First-principles data

Task: estimate the HISS result for the (010) surface of Au7Zn2Ga2 (Imm2) (12.4 Å film).
Answer: E_vac − EF 4.81 eV

Q: What does HISS give for a (101̄0) surface slab of La₃Pt₂NiSn₃ (about 13 Å thick (on the ordered crystal's own axes))?
A: The E_vac − EF is 2.82 eV.

Q: What does DFT (r2SCAN) give for the AlB2-type TaB₂ (101̄1) surface (P6/mmm, #191) (16.6 Å film)?
A: The E_vac − EF is 4.41 eV.
When TaB2 (P6/mmm) is measured, the work function is 4.06 eV (extrapolated to 0 K from linear high-temperature dependence).

Q: What does DFT-PBEsol give for the LaPt₄CuGa₂ (112̄0) surface (R3̄m, #166) (6.4 Å film)?
A: The E_vac − EF is 4.49 eV.